Computed values

formula, symmetry, system, functional, remark, result, measured
Ag2BiGaSe4, C2/m, on the lattice of Ag2BiInSe4, DFT-PBEsol, -, "near-Fermi-level density of states (DOS, window half-width ≈ 0.2 eV) 0.242 states/eV per atom", -
trigonal Be2Ca3Cu2P4, P-3m1, -, DFT-PBEsol, -, lowest optical-branch frequency at the BZ center (negative for an imaginary mode) 70.88 cm⁻¹, -
monoclinic La4PPtS2, P2/m, -, DFT-r2SCAN, -, "near-Fermi-level density of states (DOS, window half-width ≈ 0.2 eV) 0.696 states/eV per atom", -
tetragonal NpOSe, P4/nmm, +0.8% strain applied along the [100] axis, PBEsol+SOC, -, maximum spin magnetic moment on a single atom 2.802 μ_B; largest absolute orbital contribution to an atom's magnetic moment 2.419 μ_B, -
NiAs-type NbS, P63/mmc, -, DFT-r2SCAN, -, lattice constant a 3.297 Å; lattice parameter c 6.633 Å; density 6.647 g/cm³; average distance from each atom to its closest neighbor 2.524 Å; minimum distance from Nb to its nearest neighbors 2.524 Å; longest Nb–neighbour distance in the first coordination sphere 2.524 Å, "a = 3.32, c = 6.46 Å (NiAs type)"
HfFeAl5, P4/mmm, -3.6% biaxial strain in the (110) plane, rSCAN, "doubtful: the average over energy may be far from the value at the Fermi level itself, and can even change the other way", "near-Fermi-level density of states (DOS, window half-width ≈ 0.2 eV) 0.346 states/eV per atom", -
stannite Cu2SiTe4Zn, I-42m, -3% (110) biaxial strain, evGW0@r2SCAN, -, calculated smallest direct gap 0.712 eV, "unstrained Cu2SiTe4Zn (tetragonal, I-42m): band gap 1.47 eV"
monoclinic RhTa, P21/m, -, DFT-r2SCAN, -, E_form -0.5 eV per atom, -